Simulation summary

- rock-salt magnesium sulfide: G0W0 from r2SCAN calculated G0W0+SOC direct band gap 5.65 eV, calculated ΔE_g (direct minus fundamental, SOC-corrected G0W0) 0.89 eV
- CdGa4Sb4Se (R3m, rhombohedral): G0W0 from r2SCAN (with r2SCAN's spin-orbit coupling added) calculated G0W0+SOC direct band gap 0.53 eV, calculated ΔE_g (direct minus fundamental, SOC-corrected G0W0) 0.00 eV
- Bi2ZrO5 (Pnma): G0W0 from r2SCAN (with r2SCAN's spin-orbit coupling added) calculated G0W0+SOC direct band gap 2.30 eV, calculated ΔE_g (direct minus fundamental, SOC-corrected G0W0) 0.00 eV
- ZnAlAsSe (Pmm2): G0W0 from r2SCAN (with r2SCAN's spin-orbit coupling added) calculated G0W0+SOC direct band gap 2.21 eV, calculated ΔE_g (direct minus fundamental, SOC-corrected G0W0) 0.00 eV
- Rb6AlSb3 (P21/m): G0W0 from r2SCAN (with r2SCAN's spin-orbit coupling added) calculated G0W0+SOC direct band gap 1.43 eV, calculated ΔE_g (direct minus fundamental, SOC-corrected G0W0) 0.10 eV
- Sr4Zr3O10 (Pbca, orthorhombic): G0W0 from r2SCAN (with r2SCAN's spin-orbit coupling added) calculated G0W0+SOC direct band gap 5.99 eV, calculated ΔE_g (direct minus fundamental, SOC-corrected G0W0) 0.06 eV
- ZrPdSn (F-43m): G0W0 from r2SCAN (with r2SCAN's spin-orbit coupling added) calculated G0W0+SOC direct band gap 1.36 eV, calculated ΔE_g (direct minus fundamental, SOC-corrected G0W0) 0.73 eV
- CsBiHgTe3 (Cmcm, orthorhombic): G0W0 from r2SCAN (with r2SCAN's spin-orbit coupling added) calculated G0W0+SOC direct band gap 0.80 eV, calculated ΔE_g (direct minus fundamental, SOC-corrected G0W0) 0.09 eV